Task: estimate the r2SCAN result for ordered Mg<sub>0.75</sub>Zn<sub>0.25</sub>Pt [P4/mmm].
Answer: enthalpy of formation -0.84 eV/atom

Task: estimate the PBEsol result for the Sm-Lu-Pd compound SmLu<sub>2</sub>Pd<sub>2</sub> [R-3] (compare: mixture) (remark: 4f levels left out).
Answer: V<sub>0</sub> (PBEsol) 22.79 A^3/atom and E<sub>f</sub> (PBEsol) -0.674 eV/atom

Task: estimate the r²SCAN+U result for BiCoO<sub>3</sub> (bismuth cobalt oxide) [P2<sub>1</sub>/m].
Answer: enthalpy of formation -1.29 eV/atom

Q: What does r2SCAN give for Ba<sub>2</sub>YFeO<sub>6</sub> (barium yttrium iron oxide) [Fm-3m]?
A: The calculated density is 6.24 g/cm³, the energy above the convex hull of competing phases is -13 meV per atom and the cohesive energy per atom is 5.73 eV/atom.

Task: estimate the r²SCAN+rVV10 result for BiTe3 [C2].
Answer: enthalpy of formation -0.13 eV/atom

Q: What does VASP (PBEsol with hybrid band edges) give for Ta-doped WSe<sub>2</sub> (10^19.9 cm⁻³) grown at 900 °C with an anion share of 0.6?
A: The common logarithm of the number of holes per cubic centimeter is 18.96, the log10 of the solubility limit in cm⁻³ is 20.66 and the chemical potential excess over saturation is -0.498 eV.

Q: What does r2SCAN give for K3CaH5 [P4/mbm]?
A: The enthalpy of formation is -0.39 eV/atom.

Task: estimate the PET-MAD corrected by r²SCAN, by classical dynamics result for KY<sub>2</sub>AgS<sub>4</sub> (potassium yttrium silver sulfide) [R3m] (element: Ag, temperature: 600, vacancies: 0) (remark: the mean slope of a curved Arrhenius plot).
Answer: Arrhenius barrier E<sub>act</sub> for Ag diffusion in the ideal crystal, by MD with a DFT-corrected force field 0.18 eV

Task: estimate the r2SCAN result for Hg2AsCl2 [C2/m].
Answer: enthalpy of formation -0.57 eV/atom

Q: What does r²SCAN+rVV10 give for the (110) surface of LaIn3 [Pm-3m]?
A: The surface energy per unit area is 1.05 J/m^2.

Task: estimate the r2SCAN result for ThRu<sub>2</sub>B<sub>2</sub> (thorium ruthenium boride) [Fddd].
Answer: atomic volume 14.9 A^3/atom

Q: What does r2SCAN give for LaIrSi (lanthanum iridium silicide) [I4<sub>1</sub>md]?
A: The calculated density is 9.13 g/cm³, the energy above the convex hull of competing phases is 72 meV per atom, the cohesive energy per atom is 6.26 eV/atom and the density of states at the Fermi energy is 0.43 per eV per atom.